Calculations on monoclinic Al2SeSCl2 (Pm) (+2.4% axial strain in the [010] direction) with rev-vdW-DF2 yield an absorption edge at α = 10 μm⁻¹ of 4.165 eV, a reflectance (589 nm) of 14.48 %, an index of refraction n for 589 nm light of 2.228, an imaginary refractive index (589 nm) of 0.000, an index of refraction n for 193 nm light of 1.885 and an imaginary refractive index (193 nm) of 1.492.